Calculated properties

Sn substituting for Al at the (101)[010] symmetric tilt grain boundary in θ-CuAl2, 4.34 solute atoms per nm²; r²SCAN (remark: a lower structure of the clean boundary exists); nearest-neighbor Sn-Cu distance (shortest): 2.53 Å; nearest-neighbor Sn-Al distance (shortest): 2.98 Å; q_Bader(Sn solute): -0.18 e; additional expansion perpendicular to the boundary plane vs. the clean boundary: 0.25 Å